{"formula": "IrCo6Pt", "sg": "P-6m2", "case": "neutral Pt-on-Co antisite defect (site 1 of 2), 24 atoms per supercell", "xc": "DFT-PBEsol", "DOS near E_F (about ±0.4 eV) [states/eV per atom]": 1.097, "DOS spin polarization near E_F [%]": -15.87, "total spin magnetic moment of the cell [Bohr magnetons]": 30.54, "largest single-site spin moment (m_max) [Bohr magnetons]": 1.688}
{"formula": "ZrTi7C4", "sg": "Pm", "case": "neutral Ti vacancy (site 5 of 5), 36 atoms per supercell", "xc": "DFT (LDA)", "DOS near E_F (about ±0.4 eV) [states/eV per atom]": 0.682}
{"formula": "Sr3Fe2GaO9", "sg": "P-3m1", "case": "neutral Sr vacancy (site 1 of 2), 45 atoms per supercell", "xc": "hybrid DFT (HSE06)", "DOS near E_F (about ±0.4 eV) [states/eV per atom]": 0.113, "DOS spin polarization near E_F [%]": 25.28, "total spin magnetic moment of the cell [Bohr magnetons]": 19, "largest single-site spin moment (m_max) [Bohr magnetons]": 3.112}
{"formula": "Zr3InN", "sg": "Cmcm", "xc": "hybrid DFT (HSE06)", "DOS near E_F (about ±0.4 eV) [states/eV per atom]": 0.412}
{"formula": "Ti5O9", "sg": "P-1", "xc": "MGGAC", "DOS near E_F (about ±0.4 eV) [states/eV per atom]": 0.400, "DOS spin polarization near E_F [%]": 65.17, "largest single-site spin moment (m_max) [Bohr magnetons]": 0.550}
{"formula": "HfTi2In", "sg": "P4/mmm", "xc": "DFT (r2SCAN)", "DOS near E_F (about ±0.4 eV) [states/eV per atom]": 1.107}
{"formula": "Rh3BSn", "sg": "I4/mcm", "case": "Ga substituting for Sn, 1 in 6", "xc": "r²SCAN+SOC", "DOS near E_F (about ±0.4 eV) [states/eV per atom]": 0.498}
{"formula": "Pd6Sb2P", "sg": "P31m", "case": "neutral Pd vacancy (12-fold site), 27-atom cell", "xc": "r²SCAN+rVV10", "DOS near E_F (about ±0.4 eV) [states/eV per atom]": 0.503}
{"formula": "Cu3AsSe4", "sg": "I-42m", "case": "Ag substituting for As, 1 in 4", "xc": "DFT-PBEsol", "DOS near E_F (about ±0.4 eV) [states/eV per atom]": 0.485}
{"formula": "Pt2Si", "sg": "P31m", "case": "Co substituting for Pt (4-fold site), 1 in 18", "xc": "hybrid DFT (HSE06)", "DOS near E_F (about ±0.4 eV) [states/eV per atom]": 0.221}
{"formula": "CaAu2Al", "sg": "Pnma", "case": "Zn-for-Al substitution, 1 out of 8", "xc": "DFT-PBEsol", "DOS near E_F (about ±0.4 eV) [states/eV per atom]": 0.354}
{"formula": "La6BiSe5", "sg": "C2/m", "case": "Te-for-Se substitution (site 1 of 3), 1 out of 15", "xc": "HSE03", "DOS near E_F (about ±0.4 eV) [states/eV per atom]": 0.482}
{"formula": "Ta2Si (ditantalum silicide)", "sg": "I4/mcm", "case": "Mg-for-Si substitution, 25% Mg-doped", "xc": "r²SCAN+SOC", "DOS near E_F (about ±0.4 eV) [states/eV per atom]": 0.553}
{"formula": "FeAl", "sg": "Pm-3m", "case": "Hf substituting for Fe, 1 in 16", "xc": "optB86b-vdW", "DOS near E_F (about ±0.4 eV) [states/eV per atom]": 1.097, "DOS spin polarization near E_F [%]": -47.68, "largest single-site spin moment (m_max) [Bohr magnetons]": 0.559}
{"formula": "Hf2TaSSe5", "case": "neutral Se vacancy (site 1 of 5) in a sheet, 27 atoms per supercell", "xc": "r²SCAN+D3(BJ)+SOC", "remark": "doubtful", "DOS near E_F (about ±0.4 eV) [states/eV per atom]": 0.337}
{"formula": "rocksalt indium(II) telluride", "case": "Na-for-In substitution, 1 out of 16", "xc": "DFT (r2SCAN)", "DOS near E_F (about ±0.4 eV) [states/eV per atom]": 0.408}